Simulation summary

compound; symmetry; system; theory; remark; result
BaCuP2Sr; #36; -; r²SCAN; -; volume 27.2 Å³ per atom
AlGe2Mo2Pd3W; #6; using the Mo2WCo3AlGe2 cell parameters; r2SCAN+rVV10; -; density of states within about 0.2 eV of the Fermi level 0.593 states/eV per atom
WMoSSe2Te; P3m1; -1% biaxial strain in the (0001) plane; PET-MAD-S 1.6+D3(BJ) (machine-learned potential); -; "energy relative to the unstrained cell 2.695 meV/atom; mean in-plane stress, positive in tension -2.095 GPa"
AsBaHfO8P; #8; biaxially strained by +2.4% in the (100) plane, cell otherwise fixed; HSE06; -; electron effective mass 0.64 electron masses
BaPtSi3; I4mm; -; WC; -; density of states within about 0.2 eV of the Fermi level 0.334 states/eV per atom
AuRuZr4; #123; -; rMS-RPBEl; -; calculated band gap 0.00 eV
InTa8; #139; -; PET-OMat-S (machine-learned potential); -; formation energy 0.04 eV per atom
Pd7Ge; Fm-3m; +2.4% biaxial strain in the (001) plane, other dimensions held; GFN1-xTB (tight binding); -; "energy relative to the unstrained cell 15.18 meV/atom; mean in-plane stress, positive in tension 5.932 GPa"
Cr2Os; #227; -; HSE06; -; calculated band gap 0.00 eV
germanium dihydride; #62; -; GGA-PBEsol; -; "density 3.837 g/cm³; mean distance to the nearest neighbour 1.693 Å; lattice constant a 4.588 Å; lattice constant b 3.793 Å; lattice constant c 7.426 Å; mean distance from the Ge site to its 9 nearest neighbours 2.422 Å"
BaCa6; R-3; -; r²SCAN; -; volume 45.6 Å³ per atom
Co9CuTaW; #160; -; GGA-PBEsol; without LO-TO splitting; highest zone-center phonon 286 cm⁻¹